Computed values

ScAlCO (P63mc) by DD-r2SCANH → calculated energy gap 2.39 eV
CaSc2Te4 (calcium scandium telluride) (P2/m), temperature: 300 by HSE06 → lattice thermal conductivity along the c axis at 300 K (BTE, HSE06) 2.53 W/(m·K)